First-principles data

- SiSe in Cmc2₁, no. 36: HSE06 theoretical band gap 1.27 eV